r2SCAN+rVV10 run on hydroxylated α-cristobalite SiO₂(101) (single silanols, 4.9 OH/nm²), band of the O-H stretch of OH bonded to Hf and Si (one mode per cell) at the reacting site after the step Hf-O-H* + SiMe3(NMe2) → Hf-O-SiMe3* + HNMe2 (earlier: HfCl4 binds at O-H and loses Cl as HCl, then H2O replaces the grafted group's Cl with OH, releasing HCl (three times)), simulation cell of 1.6 nm² (remark: not checked against measurements; the product may have lower forms) finished: IR band intensity per simulation cell (electric field along the surface normal) = 11 km/mol